{"compound": "LaRh2Zn3", "space_group": "P6/mmm", "system": "+2% uniaxial strain along [1-100]", "method": "vdW-DF3-opt1", "computed band gap [eV]": 0.00}